Calculations on ordered YIn0.8Ga0.2 [P4/mmm, no. 123] with r2SCAN meta-GGA yield an electrons per atom (filled shells, Y 4d) of 2.1, a band centre from the Fermi level (filled shells, Y 4d) of -2.09 eV, an electrons per atom (filled shells, In 5s) of 1.2, a band centre from the Fermi level (filled shells, In 5s) of -5.94 eV, an electrons per atom (filled shells, In 5p) of 2.2 and a band centre from the Fermi level (filled shells, In 5p) of -2.27 eV.